Computed values

## Cl (CN = 4) neighboring Sn and Al (Y2O3 host, Δμ(O) = −4 eV)
HSE06 results
lattice relaxation energy for the first electron: 1.42 eV
E_opt of the first trapped electron: 3.41 eV
effective U: -0.536 eV

## triclinic TaS2Br2 (001) surface (space group P-1)
r2SCAN+rVV10 results
ionisation potential from a semi-local functional: 5.48 eV
electron affinity (semilocal DFT): 3.80 eV

## tetragonal CaSeO4 (space group I41/a)
r2SCAN results
shallow-donor binding energy in the hydrogenic effective-mass approximation: 130.21 meV
donor Bohr radius: 6.1 Å
static relative permittivity ε_r screening a point charge: 9.6

## GaSb:Sn (N_Sn = 10^17.4 cm⁻³, T_growth = 600 °C, anion share = 0.5)
VASP (PBEsol with hybrid band edges) results
remark: in holes, at the solubility limit
base-10 logarithm of the doping limit per cm³: 19.37

## tetragonal Cu3Te2 (001) surface (space group P4/nmm)
r2SCAN results
WF: 4.94 eV

## WSe2:Nb (N_Nb = 10^20.4 cm⁻³, T_growth = 1000 °C, anion share = 0.7)
VASP (PBEsol with hybrid band edges) results
log10 of the hole concentration in cm⁻³: 20.40
log10 concentration at the solubility limit (at./cm³): 20.78
supersaturation of the dopant: -0.224 eV

## LiSrVS4 (space group I-4)
r2SCAN+rVV10 results
calculated E_gap: 0.93 eV

## orthorhombic CeNiC2 (space group Amm2)
r2SCAN results
crystallographic density D_x: 7.02 g/cm3
energy relative to competing phases: -46 meV per atom
cohesive energy of the solid: 6.30 eV per atom

## defect chalcopyrite CdGa2Se4 (space group I-4)
HSE06 results
calculated E_g^dir: 2.44 eV
observed: smallest direct gap 2.41 eV (direct, optical absorption)

## orthorhombic TlBF4 (space group Pnma)
HSE06 results
calculated E_g^dir: 6.85 eV

## Si, doped with 10^18.4 cm⁻³ Ga, grown at 850 °C
Our DFT code (r2SCAN) results
remark: an upper limit
log₁₀ of the concentration of compensating charges in cm⁻³: 12

## Sr2MnFeO6 (space group P63/mmc)
r2SCAN+U results
crystallographic density D_x: 5.49 g/cm3
energy relative to competing phases: 9 meV per atom
electronic DOS g(E_F): 0.08 per eV per atom

## PtTe (space group R-3m)
optB86b-vdW results
magnetic moment: 0.00 μB/atom

## AcPdBiTe (space group P4/nmm)
PBE results
atomic volume: 28.6 Å³ per atom

## Li2Ce4N4Se3 (space group R3m)
r2SCAN+rVV10 results
formation energy from the elements: -1.78 eV per atom

## orthorhombic NaHgPO4 (space group Cmcm)
r2SCAN results
formation energy from the elements: -1.89 eV per atom

## Ir6P (space group P4/mmm)
PBE results
formation energy from the elements: -0.04 eV per atom

## MgIrPt2 (space group P4/mmm), (111) surface
r2SCAN results
surface energy γ: 1.71 J m⁻²

## C15 LaOs2 (111) surface, same facet, different termination
PBE results
surface energy γ: 1.46 J m⁻²

## tetragonal Pt2AuGa (space group P4/nmm)
r2SCAN results
formation energy from the elements: -0.38 eV per atom

## aluminum-doped 4H-SiC with a doping concentration of 10^20.4 cm⁻³, annealed at 1200 °C after growth at 2200 °C, an anion share of 1 and a hydrogen pressure of 10^−1 bar
Our DFT code (r2SCAN) results
remark: hydrogen from H2 or its compound with the anion, whichever gives it the lower chemical potential; in holes, at the solubility limit
base-10 logarithm of the doping limit per cm³: 20.65

## Hf3GeO8 (space group I-42m)
r2SCAN results
formation energy from the elements: -3.30 eV per atom

## tetragonal TiW2Cu (space group P4/nmm)
r2SCAN results
magnetic moment: 0.00 μB/atom

## cadmium-doped InP (dopant concentration 3×10¹⁶/cm³, strain −0.25%)
VASP (r2SCAN) results
remark: the next with an even envelope
energy gap to the next level: 9.34 meV